| Crystal | Space group | Functional | Drude plasma energy ħΩ_p [eV] | √⟨v_F²⟩ [×10⁵ m/s] | Product of resistivity and mean free path [×10⁻¹⁶ Ω m²] | Smallest principal plasma frequency [eV] | Largest principal plasma frequency [eV] | ρ_0λ along the best axis [×10⁻¹⁶ Ω m²] |
|---|---|---|---|---|---|---|---|---|
| La₂Ag₃InGa₄ | P4̄m2 | r2SCAN meta-GGA | 4.56 | 6.60 | 16.7 | 3.51 | 5.00 | 13.8 |